DFT results

Formula  Space group  Case  Functional  Remark  Result
HF2⁻-induced rupture of the Ge–Ge bond in the model SiGe cluster Ge(SiH3)2(OH)-GeH3 in water  -  direct reaction in 1 M etchant without forming an adduct, 3 extra explicit solvent waters  r2SCAN-D4/SMD//B3LYP-D4  this method missed its lab check; ωB97M-V's barriers for Ge and SiGe are far above those from measured etch rates  Gibbs energy of activation at 25 °C taken as the largest increase from the reactants or any preceding minimum 126.7 kJ/mol; log₁₀(k_TST/s⁻¹) per bond (25 °C, [etchant] = 1 M) -9.4
ordered Hf0.5Zr0.5O2  No. 7  O_i–O_i complex, polar orthorhombic phase, Hf and Zr in alternate (001) planes, charge -1, spin 1/2, about C1 symmetry, nucleus: O with 1 O at 2.01 Å, 2 Hf at 2.06 to 2.46 Å and 1 Zr at 2.10 Å, part of the defect and with the most spin  r2SCAN on HSE06 geometries  this charge is never the stable one; in a test radical the isotropic part was over 25% off the all-electron value  Fermi contact hyperfine coupling a_iso of ¹⁷O -88.2 MHz; electron–nuclear dipolar coupling constant T for ¹⁷O (A∥ = A_iso + 2T) -85.6 MHz
orthorhombic antipolar ZrO2 (space group No. 61, Pbca) containing gadolinium on 6.25% and niobium on 6.25% of its cation sites  -  zero stress, one Zr28Gd2Nb2O64 special quasirandom structure (SQS)  DFT (r2SCAN)  not checked against measurements  energy relative to the polar o-phase (Pca2_1) -8.6 meV per formula unit
V_O defect in the interface region of a-Al2O3 on a-InGaZn4O7  -  4.1 Å from interface 1 in a-Al2O3, coordinated by 3 Al  TASK  one site in one model; one charge is only metastable; the defect moves or rebonds away from this site; not converged with the cell's size; a lower structure may be missing; the same calculation in HSE06 missed its lab check  Fermi level above the amorphous InGaZn4O7 VBM at which charge states +2 and +1 have equal formation energy 4.27 eV; Fermi level above the amorphous InGaZn4O7 VBM at which charge states +2 and 0 have equal formation energy 3.41 eV
amorphous phase of In-Ga-Zn-O with 5:1:3 cation stoichiometry  -  O atom (bonded to 3 In and 1 Zn; 3.73 Å from the defect) at interstitial H (charge -1; as a hydroxyl; nearest metals Zn at 2.6 Å, In at 2.6 Å, Zn at 3.0 Å, In at 3.0 Å and In at 3.2 Å)  DFT (r2SCAN)  such values missed their lab check; a learned potential made the glass; it may ionize in a larger cell; metals trap two of the electrons, and in HSE06 such forms are almost never as stable as charge +1; includes a lasting rearrangement of the glass  ¹⁷O quadrupole coupling constant (C_Q) 3.01 MHz; quadrupolar asymmetry parameter ηQ 0.33
Al substituting for Hf in a TiN(001)/monoclinic HfO2(010)/TiN(001) stack carrying 3.7 extra O atoms per nm²  -  interface #2, 10.8 Å from the electrode's outermost atomic layer, in the monoclinic phase of HfO2, CN = 7 (O), 9.4×10¹³/cm²  hybrid DFT (HSE06)  one site in one model  defect charge state in electronic equilibrium with the electrode -1 e; electron transfer to the electrode from the defect (QTAIM/Bader), number of electrons -0.47; Al–O bond length, the shortest bond of the Al atom 1.85 Å; Bader charge of the Al atom 2.59 e
3R-molybdenum disulfide  -  Cu_Mo defect  DD-RSH-CAM  -  d_min(Cu–S), q = 0 2.33 Å; displacement of Cu from the lattice site in charge state 0 0.38 Å; d_min(Cu–S), q = -1 2.33 Å; displacement of Cu from the lattice site in charge state -1 0.37 Å; d_min(Cu–S), q = -2 2.32 Å; displacement of Cu from the lattice site in charge state -2 0.43 Å
Ni-substituted polar orthorhombic ZrO2 with Ni on 3.12% of cation sites and 1.56% of the O sites vacant to compensate it  -  0 GPa, one Zr31NiO63 quasirandom supercell, lowest of the unconstrained ferroelectric switching paths found, 32 formula units  DFT (LDA)  not checked against measurements; its saddle is one of uniform reversal  activation barrier for ferroelectric switching 26.9 meV per formula unit